crystal  symmetry  theory  result
MgAl2SiO6  P-3m1  HSE06+D3(BJ)  strong optical absorption onset E_onset at 10 μm⁻¹ 7.635 eV; reflectivity at 589 nm 6.294 %; index of refraction at 589 nm 1.670; k at 589 nm 0.000; index of refraction at 193 nm 1.839; k at 193 nm 0.070
Au3Te6BrCl2  P1  PBEsol  formation energy from the elements -0.26 eV per atom